We ran HSE06 on r²SCAN geometries on an O atom (neighbours Ga at 1.83 Å (which has 3 O), In at 2.12 Å (5 O), In at 2.14 Å (6 O); 2.92 Å from the defect) at an O vacancy holding one H (charge 0; as H on metal; the missing O was bonded to 2 Ga and 1 Zn; nearest metals Zn at 1.7 Å, Ga at 1.7 Å, Ga at 2.7 Å, Ga at 3.6 Å and In at 3.8 Å) in low-density amorphous structure of InGaZnO4 at 4.75 grams per cubic centimetre (remark: a learned potential made the glass; it may ionize in a larger cell; this form is never the stable one in HSE06) and found that its s-orbital spin population in the atom's PAW sphere is 0.008 electrons and its atomic p spin population (PAW sphere) is 0.037 electrons.